DFT results

Task: estimate the RPBE on rescaled r²SCAN geometries result for a free-standing 0.95 nm diameter [100] nanowire of TiSi2 (Fddd) (with a the shortest axis and c the longest, 24 atoms per repeat, as Ti8Si16) (remark: partly reconstructed from the ideal cut; functionals differ widely on its moments; its moments gain little, and may vanish with more k-points).
Answer: N(EF) 0.629 states/(eV atom)

Task: estimate the PBEsol + non-self-consistent spin-orbit coupling on rescaled r²SCAN geometries result for a free-standing 0.77 nm thick (100) film of Ir (Fm-3m) (4 atomic layers, with 6.7 H atoms/nm² adsorbed in an ordered layer on the top face).
Answer: electronic density of states D(EF) per atom of the conducting material 1.27 states/(eV atom)